crystal  symmetry  method  calculated widest gap near the Fermi level [eV]  calculated gap between filled and empty levels [eV]
CaGa4O7  #15  GW (G0W0@r2SCAN)  4.995  4.995